PBEsol predicts that Bi2FeAlO6 [R3] (+2.25% shear strain between [0001] and [11-20]) has a theoretical band gap of 0.74 eV.

PBEsol gives monoclinic Mo₂TiHfSi₄ [#6] a volume of 14.7 Å³ per atom.

PBE gives monoclinic Al₄Ga₃PAs₆ [#8] (+2% biaxial strain in the (100) plane, other dimensions held) a mean distance to the nearest neighbour of 2.479 Å, a shortest distance from As to its first shell of neighbours of 2.488 Å and a longest distance from As to its first shell of neighbours of 2.532 Å.

In the lab, unstrained Ga2O3 (C2/m) shows a band gap of 4.7 eV (approximate value). HSE06@PBE gives beta-Ga2O3 [C2/m] (+1% uniaxial strain along [010]) a theoretical band gap of 3.61 eV.

LDA gives tetragonal ordered GeS₀.₆Te₀.₄ [#139] an energy of formation of -0.17 eV per atom.

PBE predicts that hexagonal CoMnGe [#194] has an energy of formation of -0.16 eV per atom.

PBEsol gives rhombohedral WTeO₆ [#148] a density of 6.943 g/cm³, a mean distance to the nearest neighbour of 1.902 Å, a lattice constant a of 5.074 Å and a lattice constant c of 13.11 Å.

PBE+D3(BJ) gives rhombohedral Al₇CCl₁₂ [#148] (remark: doubtful) a density of states within about 0.4 eV of the Fermi level of 0.182 states/eV per atom.

SevenNet-l3i5 (machine-learned potential) predicts that tetragonal TeMoO₆ [#99] has a volume of 14.3 Å³ per atom.

PBE gives Ni3AuSi6 [R-3m] an energy of formation of -0.33 eV per atom.

PBEsol predicts that L11 CuPt (at 6 GPa) has a resistivity times mean free path, ρλ (in the basal plane) of 6.436 10⁻¹⁶ Ω m² and a resistivity times mean free path, ρλ (along c) of 14.21 10⁻¹⁶ Ω m².

SCAN predicts that alpha-CsPbI3 [Pm-3m] has a hole mass (harmonic mean over directions) of 0.135 m_e.